Computed values

Compound  Space group  Theory  Remark  Energy of mixing from CsAlF4 and CsGaF4 in the P4/mmm structure [meV/atom]
ordered CsAl₀.₅Ga₀.₅F₄  I4/mmm, tetragonal  r²SCAN+D4  doubtful: the cell and its end members may not have kept one structure  0.752